Simulation summary

formula  symmetry  system  method  ionization energy [eV]  lab value
SnGe2N4  P21/m  (010) surface, 4.8 Å film  SCAN  6.1  -
In5As4Sb  I-4m2  (100) surface, 8.8 Å film  GGA-PBEsol  4.7  -
zinc-blende SnC(110)  -  film thickness: 7.2 Å, termination: H  MS2  4.7  -
hexagonal diamond (C)  -  (10-10) face, film thickness: 4.3 Å, termination: H  PBE+D3(BJ)  3.6  -
Ga2AlP2Sb(11-20)  No. 156  6.1-Å-thick slab  GGA-PBEsol  5.1  -
geikielite (MgTiO3)  R-3  (11-20) surface, 10.2 Å film  r²SCAN  7.2  -
GaNbC2 (gallium niobium carbide)  No. 186  (10-10) face, 5.9-Å-thick slab  GGA-PBEsol  3.3  -
skippenite (Bi2Se2Te)  -  freestanding sheet, 2 layers thick  RPBE+D3  5.6  -
Si3Ge2Sn  Imm2  (010) surface, 8.1 Å film, hydrogen-capped  MS2  4.7  -
Ge(001)  No. 63  film thickness: 13.2 Å, termination: H  GGA-PBE  3.8  -
MgZnBr4 (magnesium zinc bromide)  No. 10  freestanding sheet, layer number N = 1  PBE+D3  7.1  -
InGaAlAs3 (indium gallium aluminum arsenide)  No. 156  (11-20) face, 8.2-Å-thick slab  HSE06@PBE  5.5  -
pyrite-type SnO2  Pa-3  (001) surface, 7.7 Å film  GGA-PBEsol  7.3  SnO2 (P42/mnm): ionisation energy 7.9 eV
MoS2 (molybdenum sulfide)  -  neutral Mo monovacancy (V_Mo) in a sheet, biaxial strain ε∥ = +1.2%, cell size 36 atoms  LDA  5.9  -
Ba2LaNbO6 (barium lanthanum niobium oxide)  No. 12  (010) face, 6.1-Å-thick slab  WC  4.4  -
wurtzite ZnS  P63mc  (10-10) surface, 9.8 Å film  HSE06@PBE  6.8  ZnS (phase not stated): ionisation energy 7.5 eV